DFT results

the aqueous cleavage of the Si-N bond of Si(OH)3-NHSiH3 (a cluster model of silicon nitride) by F⁻, 4 further explicit waters, etchant at 1 mol/L, associative path by ωB97M-V/SMD//B3LYP-D4 (remark: this method missed its lab check) → relative Gibbs energy of the pre-reactive complex (25 °C, separated reactants as zero) 12.2 kJ mol⁻¹, Gibbs free energy of the first transition state (Si-F bond formation) relative to the separated reactants at 25 °C 36.1 kJ mol⁻¹, ΔG of the first intermediate (adduct) vs. separated reactants at 25 °C 24.4 kJ mol⁻¹, free energy of the hydrogen-transfer transition state TS2 with respect to the isolated reactants at 25 °C 58.8 kJ mol⁻¹, Gibbs free energy change from the separated reactants to the second intermediate, an adduct, at 25 °C 48.2 kJ mol⁻¹, relative free energy ΔG of the adduct INT3 at 25 °C with the separated reactants as reference 32.6 kJ mol⁻¹
bixbyite In2O3, Mo–Al defect pair (Mo_In–Al_In), charge +1, spin 1, on the In site with 6 O at a mean 2.18 Å and the In site with 6 O at a mean 2.19 Å, about C1 symmetry, nucleus: In with 6 O at 2.16 to 2.28 Å, 3.38 Å from the atom with the most spin by HSE06 (remark: the isotropic part lacks core polarization) → smallest-magnitude principal component of the indium-115 hyperfine interaction 113 MHz, ¹¹⁵In A-tensor principal component (middle in magnitude) 114 MHz, largest-magnitude principal value of the ¹¹⁵In hyperfine tensor 119 MHz
4H-SiC, Cl–As defect pair (Cl_C–As_Si), 4H polytype, charge +1, spin 1/2, on the hexagonal site of C and the hexagonal site of Si, about Cs symmetry, nucleus: Si with 3 C at 1.83 Å and 1 Cl at 2.45 Å, with the most spin by r²SCAN on HSE06 geometries → local spin population from Voronoi analysis 0.302 electrons
a-GaZnO (Ga:Zn = 2:1), Ga atom (bonded to 4 O; 2.94 Å from the defect) at interstitial H (charge -1; as H on metal; nearest metals Ga at 1.6 Å, Ga at 2.5 Å, Zn at 2.6 Å, Ga at 2.9 Å and Ga at 3.1 Å) by HSE06 on r²SCAN geometries (remark: such values missed their lab check; a learned potential made the glass; usually not the lowest form at this charge; the sign means little, as η is near 1) → C_Q (e²qQ/h) of ⁷¹Ga 13.7 MHz
O diffusion along the (21-31) twin boundary in hcp Ru by PBEsol (remark: the same calculation in r2SCAN missed its lab check) → energy difference between substitutional O and the most stable state of O there 0.65 eV, ΔE(O_i) relative to the most stable O state there 0.00 eV
the reactant complex of the gas-phase oxygen transfer Mo(CH2CHCHCH2)2 + N2O → MoO(CH2CHCHCH2)2 + N2, triplet by ωB97X-D3(BJ) → S − ΣS(free reactants) at 298 K, 1 bar -159.6 J/(mol K), d(Mo–N) of the additional bond between the reactants 2.29 Å, Mayer bond index of the additional Mo–N bond joining the two reactants 0.42, Hirshfeld group charge Q of the atoms originating from the first reactant 0.33 e, net spin population on the first reactant fragment 1.06
Y-Ta co-doped m-HfO2 (P21/c), 6.25 cat% Y and 6.25 cat% Ta, clamped to the polar phase's (001) plane at -2% biaxial strain, in its own lowest orientation, one quasi-random Hf28Y2Ta2O64 cell by r²SCAN+rVV10 → average in-plane stress (positive = tensile, negative = compressive) -9.9 GPa
ZrSiO4 in I4_1/amd, no. 141, H–F defect pair (H_i–F_O), charge 0 by r²SCAN (remark: such values missed their lab check; the frozen core may make Si's shifts 10 to 20% too large) → Si 2p E_B(defective) − E_B(pristine) in the initial-state picture for an atom 1.5 Å from the defect centre -0.31 eV
bare m-ZrO2(-111) surface, Cl atom (in Cl3Ti; bonded to Ti) of the adsorbed product of the step TiCl3* → TiCl2* + Cl* (earlier: TiCl4 dissociates at its bond to Cl), coverage 0.75 per nm² by r²SCAN+rVV10 (remark: the product may have lower forms) → Cl-Ti bond distance 2.21 Å, z − z(top heavy atom of the adsorbate-free surface) 3.4 Å
H-Ge(100) surface (2×1, 1 H on each dimer atom), etch step (*Ge)2(*GeH)GeF + HF(g) + NH3(g) → (*Ge)2GeF2 + *GeH2 + NH3(g) (HF breaking the Ge-Ge dimer bond, with NH3 as the proton's relay), 1.28 nm² cell by rev-vdW-DF2//r²SCAN+rVV10 (remark: not checked against measurements) → combined adsorption energy E_ads of both molecules in the pre-reaction complex (negative if favourable) -1.19 eV
Ni3Si in Pm-3m, no. 221, disorder due to antisite defects, long-range order parameter 0.74, where 1 is ordered and 0 random, begun with parallel moments by LDA on PBEsol geometries → density of states at the Fermi level 0.64 states/(eV atom), E − E_perfect per atom 0.098 eV atom⁻¹
2H-WSe2, H–vacancy defect pair (H_i–v_Se), 2H polytype, at the measured lattice, charge 0, Cs symmetry, local vibrational mode: the 3rd highest of 3, a bend or wag of H across its bonds to W and W by r²SCAN → harmonic vibrational wavenumber 427 cm-1
reaction Al(N(CH3)2)3* → Al(N(CH3)2)2* + N(CH3)2* on Al-terminated θ-CuAl2(001) precovered with 15.9 Al per nm², 1.83 nm² cell by rev-vdW-DF2 (remark: the surface itself rearranges) → stretched Al-N bond length in the TS geometry (bond breaking) 3.18 Å, imaginary frequency of the transition state (magnitude, rigid slab) 48 cm-1, ZPVE correction to the forward barrier height -0.04 eV
GaAs in F-43m, no. 216, Cu on Ga's site at the As core of the perfect 60° dislocation, Burgers vector 1/2⟨110⟩, line along ⟨110⟩, glide plane (111), core structure: glide set, with a 5/7 ring and a single period, one defect per 16.0 Å of line by dielectric-dependent r²SCAN hybrid on r²SCAN geometries (remark: the same calculation in r2SCAN missed its lab check in Si) → binding energy to the dislocation (positive = attractive) for a mid-gap Fermi level, charge state 0 at the core and -2 in the bulk 0.74 eV
Ni(cyclo[C(CHCH3)CHCHCHCH]) adsorbed on Ni/Si-terminated NiSi(010) (axes b < a < c) by rev-vdW-DF2 (remark: a bond is so stretched that an adsorbate may be little more than its pieces) → shortest interfacial Ni–Si bond, adsorbate Ni to surface Si 2.18 Å, shortest Ni-Ni bond length at the adsorbate/surface interface 2.40 Å, shortest interfacial C–Si bond, adsorbate C to surface Si 1.94 Å, shortest interfacial C–Ni bond, adsorbate C to surface Ni 2.17 Å, d_max(C-C) within the adsorbate 1.55 Å
a-GaZnO (Ga:Zn = 1:1), Ga atom (bonded to 4 O; 2.83 Å from the defect) at interstitial H (charge -1; as H on metal; nearest metals Zn at 1.6 Å, Zn at 2.2 Å, Zn at 2.4 Å, Zn at 2.8 Å and Ga at 2.8 Å) by LAK on r²SCAN geometries (remark: such values missed their lab check; a learned potential made the glass; usually not the lowest form at this charge; includes a lasting rearrangement of the glass) → C_Q (e²qQ/h) of ⁷¹Ga 18.6 MHz